Relaxed structures from a DFT study of the reaction Ge2H6(g) → GeH3* + GeH3* (dissociative adsorption; GeH3 goes to the Ge atom and GeH3 to the Ga atom) at the two atoms of one dimer (bare Ge and bare Ga) on otherwise H-covered Ge(001)-2×1

They can include metastable forms and reference structures, such as a clean host or a free molecule. Learned potentials proposed many of the starting structures, and made any amorphous part.

A slab (GaGe113H52, net moment 1 μB), relaxed in r2SCAN+rVV10 with the first 64 atoms held:
166
Lattice="16.001 0 0 0 16.001 0 0 0 27.5" pbc="T T F"
H 2 0.829 6
H 6 0.829 6
H 10.001 0.829 6
H 14.001 0.829 6
H 2 3.171 6
H 6 3.171 6
H 10.001 3.171 6
H 14.001 3.171 6
H 2 4.829 6
H 6 4.829 6
H 10.001 4.829 6
H 14.001 4.829 6
H 2 7.171 6
H 6 7.171 6
H 10.001 7.171 6
H 14.001 7.171 6
H 2 8.83 6
H 6 8.83 6
H 10.001 8.83 6
H 14.001 8.83 6
H 2 11.172 6
H 6 11.172 6
H 10.001 11.172 6
H 14.001 11.172 6
H 2 12.83 6
H 6 12.83 6
H 10.001 12.83 6
H 14.001 12.83 6
H 2 15.172 6
H 6 15.172 6
H 10.001 15.172 6
H 14.001 15.172 6
Ge 2 2 7
Ge 6 2 7
Ge 10.001 2 7
Ge 14.001 2 7
Ge 2 6 7
Ge 6 6 7
Ge 10.001 6 7
Ge 14.001 6 7
Ge 2 10.001 7
Ge 6 10.001 7
Ge 10.001 10.001 7
Ge 14.001 10.001 7
Ge 2 14.001 7
Ge 6 14.001 7
Ge 10.001 14.001 7
Ge 14.001 14.001 7
Ge 0 2 8.414
Ge 4 2 8.414
Ge 8.001 2 8.414
Ge 12.001 2 8.414
Ge 0 6 8.414
Ge 4 6 8.414
Ge 8.001 6 8.414
Ge 12.001 6 8.414
Ge 0 10.001 8.414
Ge 4 10.001 8.414
Ge 8.001 10.001 8.414
Ge 12.001 10.001 8.414
Ge 0 14.001 8.414
Ge 4 14.001 8.414
Ge 8.001 14.001 8.414
Ge 12.001 14.001 8.414
Ge 4.03 -0.001 9.82
Ge 7.967 -0.001 9.818
Ge 12.033 0 9.821
Ge 15.969 0 9.821
Ge 4.031 3.999 9.819
Ge 7.976 4.003 9.826
Ge 12.031 4.003 9.827
Ge 15.972 3.998 9.819
Ge 4.032 8 9.822
Ge 7.975 8 9.83
Ge 12.032 8 9.829
Ge 15.964 8 9.827
Ge 4.029 12.002 9.819
Ge 7.969 12.001 9.82
Ge 12.029 11.999 9.825
Ge 15.972 12.004 9.817
Ge 9.999 0.001 11.14
Ge 2.001 3.997 11.146
Ge 1.999 7.998 11.148
Ge 1.999 12 11.146
Ge 2 15.998 11.147
Ge 10.002 4.015 11.168
Ge 10.004 8.001 11.169
Ge 9.994 11.999 11.154
Ge 14.002 0 11.32
Ge 6 3.996 11.311
Ge 14.008 3.996 11.315
Ge 6 8.001 11.319
Ge 13.998 7.997 11.334
Ge 5.997 12.005 11.311
Ge 14.008 12.007 11.31
Ge 5.998 15.998 11.313
Ge 2.002 1.997 12.508
Ge 9.998 1.998 12.505
Ge 2.002 5.996 12.51
Ge 1.999 10 12.508
Ge 10.011 10 12.537
Ge 1.999 13.998 12.511
Ge 9.998 14.006 12.506
Ge 10.027 6.017 12.564
Ge 6.001 1.995 12.771
Ge 14.001 1.999 12.782
Ge 6.001 5.992 12.769
Ge 14.003 5.982 12.789
Ge 5.997 10.011 12.771
Ge 14.002 10.017 12.773
Ge 5.998 14.001 12.776
Ge 14 14.001 12.781
Ge 0.121 1.996 14.069
Ge 3.888 1.993 14.063
Ge 8.114 1.994 14.061
Ge 11.879 1.985 14.064
Ge 0.124 5.989 14.074
Ge 3.891 5.995 14.059
Ge 8.089 6.017 14.092
Ge 11.934 5.964 14.144
Ge 0.116 10.003 14.066
Ge 3.885 10.004 14.061
Ge 8.089 9.987 14.086
Ge 11.918 10.045 14.092
Ge 0.117 13.999 14.072
Ge 3.883 13.998 14.068
Ge 8.115 14.004 14.063
Ge 11.879 14.014 14.066
Ga 11.137 8.019 15.151
Ge 8.747 -0.001 15.329
Ge 11.241 -0.001 15.329
Ge 0.777 3.989 15.33
Ge 3.268 3.995 15.323
Ge 8.733 3.995 15.321
Ge 11.227 3.96 15.335
Ge 0.772 8 15.314
Ge 3.265 7.998 15.316
Ge 0.755 11.998 15.332
Ge 3.25 11.998 15.33
Ge 8.74 12.002 15.321
Ge 11.236 12.029 15.326
Ge 0.756 15.998 15.331
Ge 3.251 15.999 15.329
Ge 8.654 8.004 15.414
H 14.183 5.605 16.614
H 0.222 0 16.775
H 3.788 0 16.771
H 8.208 0.001 16.77
H 11.78 0.002 16.771
H 11.742 3.93 16.786
H 0.263 3.971 16.781
H 3.802 3.997 16.766
H 8.206 3.973 16.767
H 0.263 8.008 16.77
H 3.789 8 16.763
H 0.218 11.994 16.775
H 3.787 11.997 16.772
H 8.214 12.02 16.768
H 11.77 12.027 16.772
H 13.806 9.331 16.867
H 11.632 8.162 17.04
Ge 13.022 8.376 17.756
Ge 13.997 6.198 18.003
H 15.339 6.306 18.712
H 13.047 5.332 18.818
H 12.641 9.063 19.063

A slab (GaGe113H52, net moment 1 μB), relaxed in r2SCAN+rVV10 with the first 64 atoms held:
166
Lattice="16.001 0 0 0 16.001 0 0 0 27.5" pbc="T T F"
H 2 0.829 6
H 6 0.829 6
H 10.001 0.829 6
H 14.001 0.829 6
H 2 3.171 6
H 6 3.171 6
H 10.001 3.171 6
H 14.001 3.171 6
H 2 4.829 6
H 6 4.829 6
H 10.001 4.829 6
H 14.001 4.829 6
H 2 7.171 6
H 6 7.171 6
H 10.001 7.171 6
H 14.001 7.171 6
H 2 8.83 6
H 6 8.83 6
H 10.001 8.83 6
H 14.001 8.83 6
H 2 11.172 6
H 6 11.172 6
H 10.001 11.172 6
H 14.001 11.172 6
H 2 12.83 6
H 6 12.83 6
H 10.001 12.83 6
H 14.001 12.83 6
H 2 15.172 6
H 6 15.172 6
H 10.001 15.172 6
H 14.001 15.172 6
Ge 2 2 7
Ge 6 2 7
Ge 10.001 2 7
Ge 14.001 2 7
Ge 2 6 7
Ge 6 6 7
Ge 10.001 6 7
Ge 14.001 6 7
Ge 2 10.001 7
Ge 6 10.001 7
Ge 10.001 10.001 7
Ge 14.001 10.001 7
Ge 2 14.001 7
Ge 6 14.001 7
Ge 10.001 14.001 7
Ge 14.001 14.001 7
Ge 0 2 8.414
Ge 4 2 8.414
Ge 8.001 2 8.414
Ge 12.001 2 8.414
Ge 0 6 8.414
Ge 4 6 8.414
Ge 8.001 6 8.414
Ge 12.001 6 8.414
Ge 0 10.001 8.414
Ge 4 10.001 8.414
Ge 8.001 10.001 8.414
Ge 12.001 10.001 8.414
Ge 0 14.001 8.414
Ge 4 14.001 8.414
Ge 8.001 14.001 8.414
Ge 12.001 14.001 8.414
Ge 4.029 0 9.82
Ge 7.965 0 9.819
Ge 12.033 0 9.82
Ge 15.969 0 9.821
Ge 4.032 3.999 9.821
Ge 7.973 4.003 9.826
Ge 12.029 4.002 9.825
Ge 15.973 3.998 9.817
Ge 4.035 8 9.823
Ge 7.974 8 9.832
Ge 12.028 8 9.829
Ge 15.964 8 9.826
Ge 4.032 12.002 9.82
Ge 7.97 12 9.823
Ge 12.029 12 9.824
Ge 15.974 12.004 9.815
Ge 1.999 0 11.147
Ge 2.001 4 11.146
Ge 2 8 11.145
Ge 2.001 12.001 11.146
Ge 9.998 15.999 11.139
Ge 9.999 4.012 11.163
Ge 10.002 7.998 11.173
Ge 9.996 11.994 11.158
Ge 5.997 -0.002 11.315
Ge 14.001 0 11.318
Ge 5.999 4.001 11.317
Ge 14.008 3.994 11.308
Ge 6 8 11.326
Ge 13.995 7.998 11.33
Ge 5.998 12.001 11.316
Ge 14.01 12.011 11.304
Ge 1.999 2.001 12.51
Ge 9.998 1.996 12.5
Ge 2.001 6 12.508
Ge 2.002 10.001 12.508
Ge 10.01 9.994 12.545
Ge 1.999 14 12.51
Ge 9.997 14.003 12.505
Ge 10.016 6.009 12.561
Ge 5.997 1.998 12.774
Ge 14 2 12.778
Ge 6.002 5.995 12.785
Ge 14.002 5.979 12.776
Ge 6.001 10.006 12.782
Ge 14.009 10.023 12.764
Ge 5.999 14.001 12.777
Ge 14 14.002 12.778
Ge 0.116 2 14.069
Ge 3.882 2 14.068
Ge 8.115 1.993 14.055
Ge 11.878 1.985 14.059
Ge 0.117 5.996 14.061
Ge 3.881 6 14.068
Ge 8.094 6.026 14.112
Ge 11.931 5.955 14.122
Ge 0.117 10.006 14.06
Ge 3.881 10.001 14.067
Ge 8.095 9.976 14.102
Ge 11.931 10.058 14.087
Ge 0.116 14.001 14.068
Ge 3.882 14 14.068
Ge 8.116 14.001 14.065
Ge 11.88 14.015 14.063
Ga 11.174 8.017 15.128
Ge 0.752 -0.001 15.329
Ge 3.248 0 15.329
Ge 8.748 -0.001 15.326
Ge 11.242 0 15.326
Ge 0.753 4 15.328
Ge 3.248 4 15.329
Ge 8.735 3.99 15.32
Ge 11.233 3.958 15.333
Ge 0.743 8.001 15.319
Ge 3.242 8.001 15.326
Ge 0.753 12 15.327
Ge 3.248 12 15.329
Ge 8.744 12 15.325
Ge 11.239 12.033 15.328
Ge 8.687 8.006 15.445
H 0.217 -0.002 16.772
H 3.783 0.001 16.772
H 8.21 0.004 16.768
H 11.782 0.004 16.767
H 8.201 3.942 16.763
H 11.764 3.928 16.78
H 0.219 4 16.772
H 3.782 3.999 16.772
H 0.203 8.001 16.762
H 3.771 8.002 16.772
H 12.124 8.316 16.812
H 0.215 11.997 16.77
H 3.782 12.002 16.772
H 8.225 12.021 16.774
H 11.776 12.034 16.771
H 13.437 6.333 17.471
H 9.696 5.673 17.84
Ge 12.467 7.367 18.022
Ge 10.417 6.485 18.904
H 13.182 8.304 18.991
H 9.549 7.656 19.341
H 10.738 5.604 20.105

A slab (GaGe113H52, net moment 1 μB), relaxed in r2SCAN+rVV10 with the first 64 atoms held:
166
Lattice="16.001 0 0 0 16.001 0 0 0 27.5" pbc="T T F"
H 2 0.829 6
H 6 0.829 6
H 10.001 0.829 6
H 14.001 0.829 6
H 2 3.171 6
H 6 3.171 6
H 10.001 3.171 6
H 14.001 3.171 6
H 2 4.829 6
H 6 4.829 6
H 10.001 4.829 6
H 14.001 4.829 6
H 2 7.171 6
H 6 7.171 6
H 10.001 7.171 6
H 14.001 7.171 6
H 2 8.83 6
H 6 8.83 6
H 10.001 8.83 6
H 14.001 8.83 6
H 2 11.172 6
H 6 11.172 6
H 10.001 11.172 6
H 14.001 11.172 6
H 2 12.83 6
H 6 12.83 6
H 10.001 12.83 6
H 14.001 12.83 6
H 2 15.172 6
H 6 15.172 6
H 10.001 15.172 6
H 14.001 15.172 6
Ge 2 2 7
Ge 6 2 7
Ge 10.001 2 7
Ge 14.001 2 7
Ge 2 6 7
Ge 6 6 7
Ge 10.001 6 7
Ge 14.001 6 7
Ge 2 10.001 7
Ge 6 10.001 7
Ge 10.001 10.001 7
Ge 14.001 10.001 7
Ge 2 14.001 7
Ge 6 14.001 7
Ge 10.001 14.001 7
Ge 14.001 14.001 7
Ge 0 2 8.414
Ge 4 2 8.414
Ge 8.001 2 8.414
Ge 12.001 2 8.414
Ge 0 6 8.414
Ge 4 6 8.414
Ge 8.001 6 8.414
Ge 12.001 6 8.414
Ge 0 10.001 8.414
Ge 4 10.001 8.414
Ge 8.001 10.001 8.414
Ge 12.001 10.001 8.414
Ge 0 14.001 8.414
Ge 4 14.001 8.414
Ge 8.001 14.001 8.414
Ge 12.001 14.001 8.414
Ge 4.03 0 9.821
Ge 7.967 0 9.819
Ge 12.033 0 9.821
Ge 15.97 0 9.822
Ge 4.031 3.999 9.819
Ge 7.975 4.002 9.824
Ge 12.032 4.003 9.826
Ge 15.973 3.998 9.818
Ge 4.033 8 9.822
Ge 7.973 8 9.829
Ge 12.032 8 9.828
Ge 15.966 8 9.826
Ge 4.029 12.002 9.82
Ge 7.969 12.002 9.819
Ge 12.031 11.999 9.825
Ge 15.972 12.003 9.818
Ge 1.999 -0.001 11.149
Ge 9.999 0.002 11.142
Ge 2.001 3.999 11.147
Ge 2 7.999 11.147
Ge 1.999 12 11.148
Ge 10.001 4.012 11.163
Ge 10.002 8 11.167
Ge 9.994 11.999 11.153
Ge 5.998 -0.001 11.316
Ge 14.002 0 11.32
Ge 6.001 3.994 11.31
Ge 14.01 3.995 11.313
Ge 6 8 11.321
Ge 13.999 8 11.331
Ge 5.998 12.006 11.31
Ge 14.009 12.005 11.313
Ge 2 2 12.512
Ge 9.999 1.998 12.506
Ge 2.003 5.998 12.51
Ge 2 10 12.511
Ge 10.006 10 12.533
Ge 1.999 13.999 12.513
Ge 9.998 14.005 12.506
Ge 10.023 6.013 12.555
Ge 6 1.998 12.776
Ge 14.001 1.999 12.782
Ge 6.004 5.989 12.77
Ge 14.007 5.984 12.78
Ge 6.001 10.012 12.77
Ge 14.003 10.014 12.778
Ge 5.999 14.002 12.777
Ge 14.001 14.001 12.781
Ge 0.118 1.999 14.073
Ge 3.884 1.998 14.069
Ge 8.117 1.997 14.064
Ge 11.88 1.987 14.065
Ge 0.123 5.996 14.072
Ge 3.893 5.991 14.058
Ge 8.092 6.016 14.093
Ge 11.934 5.961 14.122
Ge 0.12 10 14.074
Ge 3.89 10.007 14.058
Ge 8.09 9.983 14.09
Ge 11.91 10.041 14.088
Ge 0.117 14 14.073
Ge 3.883 14 14.07
Ge 8.116 14.003 14.064
Ge 11.88 14.013 14.065
Ga 11.137 8.007 15.138
Ge 0.755 -0.001 15.333
Ge 3.25 -0.001 15.331
Ge 8.748 0 15.329
Ge 11.243 -0.001 15.329
Ge 0.76 3.998 15.334
Ge 3.255 3.999 15.33
Ge 8.742 3.998 15.324
Ge 11.239 3.967 15.334
Ge 0.791 7.997 15.321
Ge 3.281 7.998 15.311
Ge 0.757 11.999 15.333
Ge 3.253 11.999 15.331
Ge 8.741 12.001 15.322
Ge 11.237 12.026 15.324
Ge 8.657 8 15.42
H 13.929 8.925 16.361
H 0.221 -0.001 16.777
H 3.786 0 16.774
H 8.211 0 16.771
H 11.781 0 16.77
H 0.226 4 16.778
H 3.793 4.003 16.771
H 8.215 3.976 16.77
H 11.766 3.952 16.782
H 0.311 7.992 16.787
H 3.807 8 16.757
H 0.22 11.995 16.778
H 3.79 11.997 16.773
H 8.217 12.02 16.769
H 11.774 12.025 16.769
H 11.709 8.065 17.03
H 13.716 6.723 17.533
Ge 13.223 8.163 17.472
H 12.606 10.712 19.352
Ge 13.23 9.343 19.566
H 14.667 9.496 20.043
H 12.427 8.56 20.594
